Calculated properties

At the PBEsol+DMFT level, a (100) slab of gadolinium vanadate (GdVO₄) (≈7 Å thick, O → S substitution at the outermost O sites) shows a maximum long-time d-shell magnetic moment in the paramagnetic phase of 0.000 Bohr magnetons and a maximum instantaneous local moment of a d shell of 1.542 Bohr magnetons.
According to PBEsol+DMFT, PdCo (11-20) in #187 (slab thickness = 4.0 Å) has a maximum long-time d-shell magnetic moment in the paramagnetic phase of 1.939 Bohr magnetons and a maximum instantaneous local moment of a d shell of 2.022 Bohr magnetons.
According to PBEsol+DMFT, CuNiPd (110) in #107 (slab thickness = 3.7 Å) has a maximum long-time d-shell magnetic moment in the paramagnetic phase of 0.880 Bohr magnetons and a maximum instantaneous local moment of a d shell of 1.039 Bohr magnetons.
At the PBEsol+DMFT level, VZr₂Hf₃N₆ in #99 (remark: not the ground state) shows a maximum long-time d-shell magnetic moment in the paramagnetic phase of 2.131 Bohr magnetons and a maximum instantaneous local moment of a d shell of 2.503 Bohr magnetons.